Simulation summary

compound & method & shortest Mo–Ta distance [Å] \\
\hline
Si-terminated TaSi$_2$(10-12) with one Ta atom 3.3 Å below the surface replaced by Mo & rev-vdW-DF2 & 3.22 \\